DFT results

Crystal  Space group  Case  Theory  Remark  Result
gas-phase dissociation GeCl2(OEt) → GeCl2 + OEt  -  -  PBE0-D3(BJ)//ωB97X-D3(BJ)  not checked against measurements; a structure keeps a stray imaginary mode  bond strength (BDE, 0 K) 1.62 eV
anatase TiO2 with 2 La for Ti and 2 interstitial H in 8 formula units  -  lowest arrangement found, stress-free, space group P-1  r2SCAN+rVV10  not checked against measurements; the anatase cell is partly reconstructed  fraction of O character at the top of the valence band 0.94; normalized projection of the CBM onto Ti atoms 0.97
interstitial H in non-crystalline In-Ga oxide of metal ratio In:Ga = 1:5  -  -  HSE06  a learned potential made the glass; not checked against measurements  σ over sites of the lowest single-hop barrier, proton hopping to another O, charge +1 0.36 eV
gas-phase reaction Ag(OEt) → AgH + MeCHO  -  -  transition-state theory on ωB97M-V//PBE0-D3(BJ)  not checked against measurements  log10 k∞ (s⁻¹) at 200 °C 1.6; log10 k∞ (s⁻¹) at 300 °C 3.7; log10 k∞ (s⁻¹) at 400 °C 5.1
wurtzite aluminium nitride  P6₃mc, no. 186  Pt-for-Al substitution (PtAl), most stable geometry for each charge state  r2SCAN  not checked against measurements  Ω_rel at q = 0 7.9 Å3; formation energy sensitivity to equibiaxial tensile strain in the (001) plane for the defect with charge 0, ∂E_form/∂ε -122 meV/%; dE_f/dε (uniaxial stress ∥ [100], tensile ε > 0, q = 0) -44 meV/%
InGaZnO₄ in a low-density amorphous state at 4.75 g/cm³  -  In atom (neighbours O at 2.06, 2.12, 2.13, 2.18 and 2.20 Å; nearest metal Ga at 3.01 Å; 4.63 Å from the defect) at an O vacancy (charge +1; the missing O was bonded to 2 Ga and 1 Zn; nearest metals Ga at 1.7 Å, Ga at 1.9 Å, Zn at 2.3 Å, Ga at 3.6 Å and In at 3.8 Å)  LAK on r2SCAN geometries  a learned potential made the glass; this form is never the stable one in HSE06  site-projected s spin magnetisation (PAW sphere) 0.004 electrons; p-orbital spin population in the atom's PAW sphere 0.004 electrons; nd↑ − nd↓ in the atom's PAW sphere 0.001 electrons
an O vacancy with 2 N in place of 2 O beside it near the interface of amorphous HfO2 on amorphous InGa3Zn2O8  -  0.2 Å into the amorphous HfO2 from interface 1  HISS  one site in one model; includes a wider rearrangement of the stack; the defect moves or rebonds away from this site; a nearby site is lower; a lower state of another sort isn't counted; the same calculation in HSE06 missed its lab check  thermodynamic transition level ε(+4/+3) relative to the valence band maximum of amorphous InGa₃Zn₂O₈ 1.59 eV
gas-phase dissociative electron attachment e⁻ + RhMeF → RhF + CH3⁻  -  -  PBE0-D3(BJ)//ωB97X-D3(BJ)  not checked against measurements  minimum energy thermochemically required for the reaction at 0 K 2.28 eV
gaseous ReF4  -  name: rhenium tetrafluoride  binary-encounter-Bethe (BEB) theory on Hartree-Fock orbitals with an ωB97M-V threshold  not checked against measurements; Hartree-Fock's electronic state may differ from DFT's  100 eV total electron ionisation (EI) cross-section 7.58 Å²; 200 eV total electron ionisation (EI) cross-section 7.09 Å²; 500 eV total electron ionisation (EI) cross-section 4.76 Å²; 1000 eV total electron ionisation (EI) cross-section 3.05 Å²
hafnium zirconate (HfZrO₄)  Pc, no. 7  S-for-O substitution (SO), alloy with ordered site occupancies, energetically preferred defect structure taken separately for each charge  HSE06  the supercell may bias an open shell's anisotropy; not checked against measurements  formation energy relative to the unstrained crystal at -1.5% hydrostatic volume strain, charge -1, Fermi energy at the valence band edge 241 meV; formation energy relative to the unstrained crystal at +1.5% hydrostatic volume strain, charge -1, Fermi energy at the valence band edge -230 meV; change in defect formation energy at -2% biaxial strain in the (001) plane for charge state -1, with the Fermi level at the VBM 448 meV; change in defect formation energy at +2% biaxial strain in the (001) plane for charge state -1, with the Fermi level at the VBM -418 meV; formation energy change ΔE_form at the VBM for defect charge -1 (uniaxial stress ∥ [100], -1% strain) 46 meV; formation energy change ΔE_form at the VBM for defect charge -1 (uniaxial stress ∥ [100], +1% strain) -42 meV
3C-carborundum  F-43m, no. 216  Er-for-Si substitution (ErSi)  G₀W₀@r2SCAN + r2SCAN relaxation energies  not converged with the cell's size; not checked against measurements; 4f levels left out  transition level ε(0/1-) measured from the VBM 1.08 eV
reaction 2 Co(acac)3(g) + 9 Al(N(CH3)2)3(g) → Co2Al9(s) + 6 CH3CHCH2(g) + 15 CH3NCH2(g) + 6 C2H4(g) + 12 HCN(g) + 12 CO(g) + 57/2 H2(g)  -  acac: acetylacetonate  ωB97M(2) with measured sublimation enthalpies and rev-vdW-DF2's formation energy of the solid  the same calculation in ωB97M-V missed its lab check  ΔH_rxn(298 K) 57.44 eV